DFT results

Compound & Symmetry & Functional & L* & CIE a* & CIE 1976 b* coordinate & Chroma (C*$_{ab}$) \\
\hline
Ag$_{6}$SbZn & P4/mmm & r²SCAN & 88 & 2 & 12 & 12 \\
Ag$_{2}$CuZn$_{4}$ & C2/m & r²SCAN & 92 & -2 & 6 & 6 \\
Au$_{2}$BaSn & R$\bar{3}$m & r²SCAN & 78 & 7 & 18 & 20 \\
CInSc$_{2}$Ti & P4/mmm & r²SCAN & 77 & -3 & 0.00 & 3 \\
ThZn2 & P6/mmm & r²SCAN & 87 & -2 & 2 & 2 \\
CoMoNb & Fddd & r²SCAN & 83 & -1 & 2 & 2 \\
C$_{4}$Hf$_{8}$N$_{3}$O & R$\bar{3}$m & r²SCAN & 78 & 2 & 43 & 43 \\
MgIn8Sn2 & C2/m & r²SCAN & 91 & 0.00 & 0.00 & 0.00 \\
BaCuSr$_{3}$ & Pm$\bar{3}$m & r²SCAN & 85 & -6 & 20 & 20 \\
AlAu$_{4}$Ga$_{3}$La$_{2}$ & P$\bar{4}$m2 & r²SCAN & 80 & -5 & 7 & 9 \\
BIn$_{2}$Ir$_{4}$Mg$_{2}$ & I4/mmm & r²SCAN & 76 & -2 & 10 & 10 \\
GaHf$_{2}$Rh$_{3}$ & P$\bar{3}$m1 & r²SCAN & 67 & 2 & -5 & 5 \\